Calculations on cyclo[CH(SiCl3)CHCHCHCH] adsorbed on Si-terminated TaSi2(10-12) with RPBE//rev-vdW-DF2 (remark: the same calculation in rev-vdW-DF2 missed its lab check) yield a binding energy to the surface (negative if bound) of 0.07 eV and a formation energy referenced to gas-phase HCl, SiH4, CH4 and H2 of 4.58 eV.

With r2SCAN+rVV10, we obtain for AlMe3 adsorbed on hydroxylated monoclinic HfO2(001), with 7.6 bridging OH per nm² (coverage 0.95 per nm², intact) (remark: not checked against measurements; counts from the monomer, though the vapour can be largely dimers) a ΔE_ads (negative means binding) of -1.81 eV.

Calculations on N2H4 adsorbed on Ru(0001) precovered with 1.3 PhEt per nm² (1.59 nm² cell, PhEt: ethylbenzene) with rev-vdW-DF2 (remark: this method missed its lab check on clean surfaces) yield a binding energy to the surface (negative if bound) of -1.34 eV.

With r2SCAN+rVV10, we obtain for HNEt2 adsorbed on bare Ir(111) (coverage 0.98 per nm², intact) (remark: this method missed its lab check) a ΔE_ads (negative means binding) of -1.77 eV.